Computed values

* amorphous Ga-Zn mixed oxide with a molar Ga-to-Zn ratio of 1:5, Zn atom (bonded to 4 O; 3.53 Å from the defect) at interstitial H (charge +1; as a hydroxyl; nearest metals Zn at 2.4 Å, Zn at 2.4 Å, Zn at 2.5 Å, Zn at 2.5 Å and Zn at 2.7 Å): r²SCAN (remark: such values missed their lab check; a learned potential made the glass) QCC C_Q for Zn-67 32.0 MHz, electric field gradient asymmetry parameter 0.23
* amorphous In-Zn mixed oxide with a molar In-to-Zn ratio of 1:5, Zn atom (bonded to 5 O; 3.38 Å from the defect) at interstitial H (charge -1; as H on metal; nearest metals Zn at 1.6 Å, Zn at 1.9 Å, Zn at 2.1 Å, Zn at 3.0 Å and Zn at 3.1 Å): LAK on r2SCAN geometries (remark: such values missed their lab check; a learned potential made the glass; usually not the lowest form at this charge) QCC C_Q for Zn-67 9.0 MHz